Simulation summary

compound; symmetry; theory; formation energy [eV/atom]
KBaHgAs; F-43m; DFT-HSE06; -0.69
tetragonal ZrTaRu2; P4/mmm, tetragonal; SCAN+rVV10; -0.58
Ir2CuZn3; Cmmm; DFT (LDA); -0.22
orthorhombic Ta3Al5; Cmmm, orthorhombic; DFT-r2SCAN; -0.27
orthorhombic WTi2VC4; Pmm2, orthorhombic; DFT-r2SCAN; -0.21
tetragonal CdTl2SiSe4; I-42m, tetragonal; DFT-HSE06; -0.58
cubic Hg3SbS4; P-43m, cubic; DFT-r2SCAN; -0.02
Sr2PBr; I41/amd; DFT-r2SCAN; -1.85